## GeSi5C6 in P3m1, neutral H interstitial, 48-atom cell
DFT (PBE) results
largest atomic shift in the host crystal: 0.616 angstrom

## Mg2AsI in P3m1, neutral interstitial Mg, 36-atom cell
DFT (PBEsol) results
largest atomic shift in the host crystal: 0.286 angstrom

## WO3 in Cmcm, neutral H at an interstitial site, 32-atom cell
r2SCAN meta-GGA results
largest atomic shift in the host crystal: 0.012 angstrom

## Cs3BiSbBr9 in P3m1, neutral Cs interstitial, 28-atom cell
DFT (PBE) results
largest atomic shift in the host crystal: 1.450 angstrom